DFT results

[GGA-PBEsol] SrScAgSe3 (space group Cmcm): bulk modulus B = 54 GPa